DFT results

amorphous In-Zn mixed oxide with a molar In-to-Zn ratio of 5:1, O atom (bonded to 3 In; 3.48 Å from the defect) at interstitial H (charge +1; as a hydroxyl; nearest metals In at 2.5 Å, In at 2.6 Å, In at 2.7 Å, In at 2.8 Å and Zn at 2.9 Å) | r2SCAN (remark: such values missed their lab check; a learned potential made the glass) | ¹⁷O quadrupolar coupling constant C_Q 5.26 MHz | EFG asymmetry parameter η 0.33
InP:Hg (F-43m, N_Hg = 3.1×10²⁰ cm⁻³, 1.56% of In sites), ordered neutral dopants, r2SCAN+rVV10 lattice parameters of the pristine host, spin-orbit coupling neglected | TASK on r2SCAN geometries (remark: the same calculation in HSE06 missed its lab check) | calculated change in Eg with doping (host-like valence edge to host-like conduction edge) -0.072 eV
4H-SiC, Mg_Si–V_Si complex, on a hexagonal Si lattice site and a quasi-cubic Si lattice site, respectively, total spin moment 2 μB in the -2 charge state and 3 μB in the -3 charge state | HSE06 (remark: the same atoms are lower as another defect; the spin is unsure; may be a broken-symmetry spin state; the pair isn't bound at some charges; such values missed their lab check) | relaxation energy in charge state -2, from the equilibrium geometry of charge state -3 0.24 eV | Huang–Rhys factor in charge state -2, starting from the geometry of charge state -3 3.6 | effective phonon energy at charge -2, -2/-3 configuration coordinate 52 meV | relaxation energy in charge state -3, from the equilibrium geometry of charge state -2 0.24 eV | Huang–Rhys factor in charge state -3, starting from the geometry of charge state -2 3.6 | effective phonon energy at charge -3, -2/-3 configuration coordinate 53 meV
m-ZrO2, N_O–Sr_Zr complex, charge +3, at a 3-fold site of O, C1 symmetry, local vibrational mode: the 2nd highest of 2, an asymmetric O-N-O stretch | r2SCAN (remark: its lab check passed, but had no case like this) | isotopic shift in harmonic frequency on replacing the defect's ¹⁴N with ¹⁵N -24.3 cm^-1 | harmonic isotopic shift on replacing ¹⁶O with ¹⁸O at a site 1.27 Å from the defect's N -21.6 cm^-1
amorphous In-Zn mixed oxide with a molar In-to-Zn ratio of 2:1, O atom (neighbours In at 2.07 Å (which has 6 O), In at 2.09 Å (5 O), In at 2.11 Å (6 O)), pristine, quenched model 2, 1 eV broadening, energies calibrated against the measured ZnO peak | r2SCAN with a full core hole (remark: such values missed their lab check; a learned potential made the glass) | E_onset (O K-edge, σ = 0.25 Mb) 531.15 eV | centroid energy of the O K-edge absorption spectrum between 528 and 548 eV 538.39 eV | O K-edge NEXAFS peak position (1st of 3) 533.0 eV | O K-edge absorption peak energy (2nd of 3 peaks) 536.1 eV | energy position of peak 3 of 3 in the O K-edge absorption spectrum 539.2 eV
SiH3CH3 adsorbed on Si-terminated tetragonal WSi2(112) precovered with 18.5 W per nm², 1.24 nm² cell | optB88-vdW//rev-vdW-DF2 (remark: the same calculation in rev-vdW-DF2 missed its lab check on clean surfaces; an adsorbed state may be short-lived; it may split as it lands; the layer is metastable) | energy of adsorption (negative = exothermic) -2.77 eV
HfSiO4 (I41/amd), Si on Hf's site next to a vacancy of O, charge +1, spin 1/2, about Cs symmetry, nucleus: O with 1 Si at 1.63 Å and 2 Hf at 2.20 to 2.23 Å, 1.63 Å from the atom with the most spin | r2SCAN on HSE06 geometries (remark: this charge is never the stable one) | ¹⁷O quadrupole coupling constant 3.38 MHz | integrated spin magnetization in the atom's Voronoi volume 0.092 electrons
ZnSnO3 glass, reaction Sn-O + HF → Sn-F + H-O of one molecule with one Sn-O bond, one site selected for a low-lying product, d(Sn–O) = 2.03 Å, ∠Sn–O–Sn = 114° and 144° involving this bond, attacked Sn with 5 O neighbors, leaving O with 3 Sn | r2SCAN+rVV10 (remark: this method missed its lab check on reaction energies; a learned potential made the glass; other bonds change too; the search is unsure in glasses with a metal; the molecule splits at another bond first; the attacked bond doesn't fully break) | ΔG_rxn (25 °C, each gas at 1 bar) -0.52 eV | ΔG_rxn (400 °C, each gas at 1 bar) 0.08 eV | ΔG_rxn (900 °C, each gas at 1 bar) 0.85 eV
polar orthorhombic (Pca21) ZrO2 with Lu on 6.25% of the cation sites and compensating vacancies on 1.56% of the O sites, clamped to the polar phase's (111) plane at 0% biaxial strain, in its own lowest orientation, one quasi-random Zr30Lu2O63 cell | r2SCAN+rVV10 | V/N_cation 34.15 Å^3 | mean biaxial stress (tension positive) 0.1 GPa
the gas-phase protolysis MoH2(EtCp)2 + N2H4 → MoH(NH2NH)(EtCp)2 + H2 | ωB97M-V//ωB97X-D3(BJ) (remark: this method missed its lab check on transition metals' reaction enthalpies) | enthalpy of reaction at 298 K 45.4 kJ mol⁻¹ | Gibbs free energy change for the reaction at 100 °C and 1 bar 66.5 kJ mol⁻¹ | Gibbs free energy change for the reaction at 200 °C and 1 bar 71.5 kJ mol⁻¹ | Gibbs free energy change for the reaction at 300 °C and 1 bar 76.1 kJ mol⁻¹ | Gibbs free energy change for the reaction at 400 °C and 1 bar 80.4 kJ mol⁻¹
SiO2/Si(110), Si atom (bonded to 1 H at 1.48 Å, 1 O at 1.77 Å and 2 Si at 2.29 to 2.30 Å; bonded to the added H; 1.0 Å into the Si from the interface) at interstitial H (charge +1; 0.1 Å into the amorphous SiO2 from the interface) in a stack | HSE06 ΔSCF (remark: atoms' shifts narrowly missed their lab check; one small model of the interface; the frozen core made Si's shifts 12% too large in test molecules) | ΔBE (Si 2p, same atom, with defect minus without) 0.97 eV
Y,F-codoped polar orthorhombic Hf0.5Zr0.5O2 (Pca2₁) with Y on 3.12% of cation sites and F on 1.56% of anion sites, unstressed, one Zr16Hf15YO63F SQS, +P to −P along the lowest unconstrained path located, 32 f.u. switched | HSE06 on r2SCAN+rVV10 geometries | calculated band gap Eg (at the transition state) 5.74 eV